formula & space group & case & method & substitution energy [eV] \\
\hline
CSc3Si & Pm-3m, cubic & Pb dopant on a Si site (Pb_Si), 1 out of 8 & DFT (r2SCAN) & -0.21 \\